Computed values

With PBEsol+DMFT at 600 K with U = 7.6 eV and a fixed double counting, paramagnetic, we obtain for Fe7Si (Pm-3) (u: 7.6, double counting: fixed, bands: pbesol, kelvin: 600) a paramagnet's gap by DMFT of 0.0 eV, a mass enhancement by DMFT of 4.27, an electronic heat capacity coefficient γ by DMFT, per formula unit of 239.4 mJ/(mol K²), a paramagnet's largest lasting local moment along one axis by DMFT of 1.68 μB and a largest instantaneous local moment along one axis by DMFT of 2.32 μB.

With r2SCAN+DMFT at 600 K with a fixed double counting, paramagnetic, we obtain for TaNb3Mn8AlSn3 (Pm-3m) (double counting: fixed, bands: r2scan, kelvin: 600) a paramagnet's gap by DMFT of 0.0 eV, a paramagnet's largest lasting local moment along one axis by DMFT of 0.99 μB and a largest instantaneous local moment along one axis by DMFT of 2.19 μB.

Calculations on GaSn3As5 (R3m) with r2SCAN+rVV10 yield a net magnetic moment of 0.00 μB per atom.

Calculations on RuPd3P5 (Pc) with r2SCAN+rVV10 yield a density of 6.81 g/cm³, an energy above competing phases of 71 meV/atom and a states at Fermi level of 0.23 per eV per atom.

With r2SCAN+rVV10, we obtain for ScOs2As (Fm-3m) a volume of 14.8 Å³ per atom.

Calculations on ScBi3As4 (P3m1) with r2SCAN+rVV10 yield a density of 7.78 g/cm³, an energy above competing phases of 50 meV/atom, a cohesive energy of 3.40 eV/atom and a states at Fermi level of 0.15 per eV per atom.

With DFT-r2SCAN, we obtain for the (0001) face of Ti3Mn2N (R32) a surface energy of 2.21 J/m².

With DFT-PBEsol, we obtain for Co4PdZn5 (P21) a formation energy of -0.13 eV per atom.

With DFT-r2SCAN, we obtain for MgScTi3V3N8 (R-3m) a bulk modulus of 248 GPa.

Calculations on Mg3BeFe8O16 (P63mc) with DFT-r2SCAN yield a density of 4.52 g/cm³, an energy above competing phases of 48 meV/atom and a cohesive energy of 5.30 eV/atom.

With diffusion Monte Carlo on cohesion (with LDA's fixed nodes), we obtain for Sb2TeSe2 (R3m) a cohesive energy by diffusion Monte Carlo of 2.81 eV per atom.

Calculations on Mn2Ga2C (P63/mmc) with DFT-r2SCAN yield a formation energy of -0.10 eV per atom.

With r2SCAN+D4, we obtain for CdAlBiSe (P3m1) a formation energy of -0.39 eV per atom.

With r2SCAN+rVV10, we obtain for GeIrF8 (P21212) a net magnetic moment of 0.00 μB per atom.

With r2SCAN+rVV10, we obtain for Ga3S7 (Cc) an energy above competing phases of 24 meV/atom and a cohesive energy of 3.65 eV/atom.

With r2SCAN+rVV10, we obtain for Y2PtP2S (P-1) a net magnetic moment of 0.00 μB per atom.

With r2SCAN+rVV10, we obtain for NiHfS3 (C2/m) a largest atomic moment of 1.10 μB, a magnetisation of 0.00 T, a size of the spin polarisation at Fermi level of 0.00 % and a lead of parallel spins over the best other order of -10 meV per magnetic atom.

With DFT-r2SCAN, we obtain for NbVC2 (R-3m) a bulk modulus of 288 GPa.

Calculations on TlAg2AsS4 (I-42m) with derived from AFQMC on cohesion (with the RPA's size correction) yield a correlation contribution to the cohesive energy of 1.74 eV per atom.

With DFT-r2SCAN, we obtain for TbMoFe11 (Imm2) a bulk modulus of 145 GPa.

With DFT-r2SCAN, we obtain for In3N (R3m) a net magnetic moment of 0.00 μB per atom.

With DFT-r2SCAN, we obtain for Sn2B2O7 (C2/m) a volume of 9.8 Å³ per atom.

Calculations on Au2ScRuO6 (P-1) with DFT-r2SCAN yield a density of 6.37 g/cm³, an energy above competing phases of 102 meV/atom and a cohesive energy of 4.71 eV/atom.

Calculations on LaNiSi (P-6m2) with DFT-r2SCAN yield a volume of 20.6 Å³ per atom.